Simulation summary

We ran HISS on a near-interface O vacancy in a-SiO$_{2}$/β-Ga$_{2}$O$_{3}$($\bar{2}$01) (3.0 Å into the β-Ga$_{2}$O$_{3}$ layer from interface 2, site with 4 gallium neighbours) (remark: one site in one model; shallow levels aren't counted; includes a wider rearrangement of the stack) and found that its stable charge with the Fermi level at the VBM of β-Ga2O3 is 2 e and its stable charge with the Fermi level at the CBM of β-Ga2O3 is -1 e.